First-principles data

## LaPmO2Br2 (P4mm)
r2SCAN+rVV10 shifted to the HSE06 gap results
ordinary index no at 589 nm (E ⊥ c): 2.11
index of refraction along c at a wavelength of 589 nm: 2.06

## Y₃AuN (Pm-3m, no. 221)
DFT (r2SCAN) results
Fermi-level density of states g(EF) in the presence of SOC: 0.93 per eV per atom

## Cs6HBr5 (C2/m)
r2SCAN+rVV10 shifted to the HSE06 gap results
threshold energy for direct absorption of 1 per micrometer: 4.34 eV
theoretical energy difference ΔE (absorption onset minus band gap): 0.18 eV
threshold energy for direct absorption of 10 per micrometer: 5.11 eV
α at 589 nm (direct transitions only): 0.00 per μm
theoretical maximum power conversion efficiency of a 0.5 μm thick solar cell from direct absorption: 0.0 %

## KMnAs (P4/nmm, no. 129)
r2SCAN+rVV10 results
theoretical slope of the minimum direct gap vs. ln(V/V0): -2.55 eV
logarithmic volume derivative of the magnetic moment: 0.20
modulus of hydrostatic compression: 32.3 GPa

## KPuO3Cl (Cmcm)
r2SCAN+U results
average volume per atom: 20 Å3/atom

## CsMgPdF₆ (Imma, no. 74)
DFT (r2SCAN) results
magnetic moment: 0.0 μB/atom

## Sc₅Se₄ (I4/m, no. 87)
DFT (r2SCAN) results
magnetic moment: 0.0 μB/atom

## Sr₄Pd₂Pt (R-3m, no. 166)
DFT (r2SCAN) results
interband contribution to ε2 at 3 eV: 6.9
interband contribution to ε2 at 5 eV: 3.6

## CuFeV₂O₇ (C2, no. 5)
r2SCAN+U results
conduction-band effective mass at 24° from [101]: 4.9 m₀
electron m* (∥ b): 12 m₀
conduction-band effective mass at 5° from [10−1]: 15 m₀

## CaNb₂O₆ (Pbam, no. 55)
DFT (r2SCAN) results
elastic modulus c11: 194 GPa
elastic modulus c12: 87.2 GPa
elastic modulus c13: 103 GPa
elastic modulus c22: 132 GPa
elastic modulus c23: 81.1 GPa
elastic modulus c33: 323 GPa

## TlScMo₂O₈ (P-3m1, no. 164)
r2SCAN shifted to the HSE06 gap results
ordinary index no at 589 nm (E ⊥ c): 1.98
index of refraction along c at a wavelength of 589 nm: 2.01

## Cs₃Re₂SF₁₀ (I4/mmm, no. 139)
hybrid DFT (HSE06) results
theoretical smallest direct gap: 1.66 eV

## Sr₂PuCl₈ (C2/m, no. 12)
r2SCAN+rVV10 shifted to the HSE06 gap results
theoretical energy difference ΔE (absorption onset minus band gap): 0.47 eV
threshold energy for direct absorption of 10 per micrometer: 4.67 eV
α at 589 nm (direct transitions only): 0.00 per μm
theoretical maximum power conversion efficiency of a 0.5 μm thick solar cell from direct absorption: 7.1 %

## Mg₈Ir₂Ga (C2/m, no. 12)
DFT (r2SCAN) results
worst-axis resistivity scaling figure of merit ρ0 × λ: 27.4 ×10⁻¹⁶ Ω m²

## Cs₃PbNp₃S₈ (R-3m, no. 166)
r2SCAN+rVV10 results
volume magnetization μ0M: 0.25 T
degree of spin polarisation at the Fermi energy: 100 %

## Y₂SbO₂ (I4/mmm, no. 139)
DFT (r2SCAN) results
O-site Vzz: 1.24 ×10²¹ V/m²
EFG asymmetry parameter η at the O site: 0.00
O quadrupolar coupling constant CQ (absolute value): 0.770 MHz
highest pure quadrupole resonance frequency of oxygen: 0.231 MHz